{"compound": "Nb6MoSn", "space_group": "Pm-3", "method": "r2SCAN", "field gradient Vzz (Nb) [×10²¹ V/m²]": -11.1, "field gradient's asymmetry (Nb)": 0.82, "quadrupole coupling size (Nb) [MHz]": 85.8, "highest NQR line (Nb) [MHz]": 13.5, "field gradient Vzz (Mo) [×10²¹ V/m²]": 0.00, "field gradient Vzz (Sn) [×10²¹ V/m²]": 0.00}
{"compound": "Ca4Pd3Si", "space_group": "Pmm2", "method": "r2SCAN", "field gradient Vzz (Si) [×10²¹ V/m²]": 0.90, "field gradient's asymmetry (Si)": 0.78}
{"compound": "Rh2Zn13", "space_group": "P-1", "method": "r2SCAN", "field gradient Vzz (Rh) [×10²¹ V/m²]": -1.49, "field gradient's asymmetry (Rh)": 0.65}
{"compound": "KCuNpCl6", "space_group": "P-31c", "method": "r2SCAN+U+rVV10", "field gradient Vzz (K) [×10²¹ V/m²]": -0.93, "field gradient's asymmetry (K)": 0.00, "quadrupole coupling size (K) [MHz]": 1.36, "highest NQR line (K) [MHz]": 0.681, "field gradient Vzz (Cu) [×10²¹ V/m²]": 0.37, "field gradient's asymmetry (Cu)": 0.00}
{"compound": "BaCa3Cu", "space_group": "Pm-3m", "method": "r2SCAN", "field gradient Vzz (Ba) [×10²¹ V/m²]": 0.00, "field gradient Vzz (Ca) [×10²¹ V/m²]": -3.97, "field gradient's asymmetry (Ca)": 0.00, "quadrupole coupling size (Ca) [MHz]": 3.92, "highest NQR line (Ca) [MHz]": 0.839, "field gradient Vzz (Cu) [×10²¹ V/m²]": 0.00}
{"compound": "AcMo2O7F", "space_group": "P2/c", "method": "r2SCAN", "field gradient Vzz (Ac) [×10²¹ V/m²]": 14.6, "field gradient's asymmetry (Ac)": 0.67, "field gradient Vzz (Mo) [×10²¹ V/m²]": 11.9, "field gradient's asymmetry (Mo)": 0.26, "quadrupole coupling size (Mo) [MHz]": 6.33, "highest NQR line (Mo) [MHz]": 1.87}
{"compound": "Zr3MnFe8", "space_group": "R3m", "method": "r2SCAN", "field gradient Vzz (Mn) [×10²¹ V/m²]": 0.02}
{"compound": "K2LaCdF8", "space_group": "Pmmm", "method": "r2SCAN", "field gradient Vzz (K) [×10²¹ V/m²]": 2.59, "field gradient's asymmetry (K)": 0.69, "quadrupole coupling size (K) [MHz]": 3.78, "highest NQR line (K) [MHz]": 2.03, "field gradient Vzz (La) [×10²¹ V/m²]": 7.42, "field gradient's asymmetry (La)": 0.98}
{"compound": "EuSi2", "space_group": "P6/mmm", "method": "r2SCAN", "field gradient Vzz (Eu) [×10²¹ V/m²]": 2.99, "field gradient's asymmetry (Eu)": 0.16, "quadrupole coupling size (Eu) [MHz]": 65.3, "highest NQR line (Eu) [MHz]": 19.5, "field gradient Vzz (Si) [×10²¹ V/m²]": -2.43, "field gradient's asymmetry (Si)": 0.05}
{"compound": "Ba3YMo2O9", "space_group": "Cm", "method": "r2SCAN+U", "field gradient Vzz (Y) [×10²¹ V/m²]": -1.72, "field gradient's asymmetry (Y)": 0.21}
{"compound": "PaHTe2", "space_group": "R3m", "method": "r2SCAN+rVV10", "field gradient Vzz (Pa) [×10²¹ V/m²]": 10.6, "field gradient's asymmetry (Pa)": 0.00, "field gradient Vzz (H) [×10²¹ V/m²]": -0.48, "field gradient's asymmetry (H)": 0.00, "quadrupole coupling size (H) [MHz]": 0.033, "highest NQR line (H) [MHz]": 0.025}
{"compound": "Cs2CeBr5", "space_group": "Pnma", "method": "r2SCAN+U", "field gradient Vzz (Cs) [×10²¹ V/m²]": 3.22, "field gradient's asymmetry (Cs)": 0.82, "quadrupole coupling size (Cs) [MHz]": 0.267, "highest NQR line (Cs) [MHz]": 0.053}
{"compound": "Ag4SnF10", "space_group": "I4/m", "method": "r2SCAN", "field gradient Vzz (Ag) [×10²¹ V/m²]": -10.9, "field gradient's asymmetry (Ag)": 0.34, "field gradient Vzz (Sn) [×10²¹ V/m²]": -0.15, "field gradient's asymmetry (Sn)": 0.00}
{"compound": "FrCu(SO4)2", "space_group": "P-1", "method": "r2SCAN", "field gradient Vzz (S) [×10²¹ V/m²]": -3.89, "field gradient's asymmetry (S)": 0.83, "quadrupole coupling size (S) [MHz]": 6.53, "highest NQR line (S) [MHz]": 3.63}
{"compound": "Sr3Zn2Al7", "space_group": "R-3m", "method": "r2SCAN", "field gradient Vzz (Zn) [×10²¹ V/m²]": -3.59, "field gradient's asymmetry (Zn)": 0.00, "quadrupole coupling size (Zn) [MHz]": 10.6, "highest NQR line (Zn) [MHz]": 3.17}
{"compound": "VPdAu2", "space_group": "P21/m", "method": "r2SCAN", "field gradient Vzz (V) [×10²¹ V/m²]": 2.38, "field gradient's asymmetry (V)": 0.50, "quadrupole coupling size (V) [MHz]": 2.99, "highest NQR line (V) [MHz]": 0.625, "field gradient Vzz (Pd) [×10²¹ V/m²]": -3.38, "field gradient's asymmetry (Pd)": 0.67}